DFT results

Q: What does LAK on r2SCAN geometries give for an O atom (bonded to 1 In, 1 Ga and 1 Zn at 1.86 to 2.06 Å) in amorphous InGaZnO$_{4}$ cooled from the melt at 270 K/ps (defect-free, melt-quenched sample 2) (remark: such values missed their lab check; a learned potential made the glass)?
A: The quadrupole coupling C_Q of ¹⁷O is 3.47 MHz.